DFT results

reaction Ru(dmbd)(CO)$_{3}$* → Ru(CH$_{3}$C(CH$_{2}$)C(CH$_{2}$)CH$_{2}$)(CO)$_{3}$* + H* on Ru(10$\bar{1}$5) precovered with 5.9 CO per nm², 1.69 nm² cell, dmbd: 2,3-dimethylbutadiene
functional: harmonic transition-state theory on rev-vdW-DF2
remark: this method missed its lab check on clean surfaces' barriers; any barrier to entering the layer is left out; may be too fast, as any rise to the separated fragments isn't counted
log10 of the reactive uptake coefficient at 300 °C, excluding site blocking by the layer: 0.0

surface reaction AlH(CH$_{3}$)$_{2}$* → Al(CH$_{3}$)$_{2}$* + H* on NiAl (110), Al/Ni-terminated, carrying 2.4 Cp per nm² beforehand, cell cross-section 1.64 nm^2
functional: harmonic transition-state theory on rev-vdW-DF2
remark: this method missed its lab check on clean surfaces' barriers; the layer rearranges into a higher form than its reference, and a lower one may exist; the search may have missed a lower arrangement of the layer; any barrier to entering the layer is left out
log10 of the reactive uptake coefficient at 300 °C, excluding site blocking by the layer: 0.0

the reaction TiCpCl3* → TiCl3* + (Cp)* on Al-terminated Al3Ti(110) precovered with 17.1 H per nm², 1.4 nm² cell
functional: harmonic transition-state theory on r2SCAN+rVV10//rev-vdW-DF2
remark: the same calculation in rev-vdW-DF2 missed its lab check on clean surfaces' barriers; the layer rearranges into a higher form than its reference, and a lower one may exist; the search may have missed a lower arrangement of the layer; the path may rise further; any barrier to entering the layer is left out; only an estimate, as no saddle converged; may be too fast, as any rise to the separated fragments isn't counted
log10 of the reactive uptake coefficient at 300 °C, excluding site blocking by the layer: -4.6

the reaction Ir(cod)(Cp)* → Ir(Cp)* + cod* on Ir(211) precovered with 7.7 NH per nm², 1.82 nm² cell, cod: 1,5-cyclooctadiene
functional: harmonic transition-state theory on optB88-vdW//rev-vdW-DF2
remark: the same calculation in rev-vdW-DF2 missed its lab check on clean surfaces' barriers; DFT didn't follow the whole path; may be too fast, as any rise to the separated fragments isn't counted
log10 of the reactive uptake coefficient at 300 °C, excluding site blocking by the layer: -13.4

the reaction CH3CH2I* → CH2CH2I* + H* on Rh(111) precovered with 3.0 PF3 per nm², 1.01 nm² cell
functional: harmonic transition-state theory on RPBE//rev-vdW-DF2
remark: any barrier to entering the layer is left out; further bonds break past the saddle
log10 of the reactive uptake coefficient at 300 °C, excluding site blocking by the layer: -13.7

surface reaction CO(ads) → C(ads) + O(ads) on Mo(321) with CO preadsorbed at a coverage of 9.0 nm⁻², cell cross-section 1.11 nm^2
functional: harmonic transition-state theory on r2SCAN+rVV10//rev-vdW-DF2
remark: the same calculation in rev-vdW-DF2 missed its lab check on clean surfaces' barriers; the layer has a lower arrangement that the search missed; the surface itself rearranges; counts from the reactant's rearranged layer; the search may have missed a lower arrangement of the layer; any barrier to entering the layer is left out; no saddle was found on the path
log10 of the reactive uptake coefficient at 300 °C, excluding site blocking by the layer: 0.0

reaction Ru(chd)(CO)3* → Ru(cyclo[CH2CHCHCHCHCH])(CO)3* + H* on Al-terminated RuAl(100) precovered with 22.3 Ru per nm², 1.61 nm² cell, chd: 1,3-cyclohexadiene
functional: harmonic transition-state theory on rev-vdW-DF2
remark: this method missed its lab check on clean surfaces' barriers; the program warned about an electronic state; the layer rearranges into a higher form than its reference, and a lower one may exist; the search may have missed a lower arrangement of the layer; may be too fast, as any rise to the separated fragments isn't counted; further bonds break past the saddle
reactive sticking coefficient at 300 °C (log10): 0.0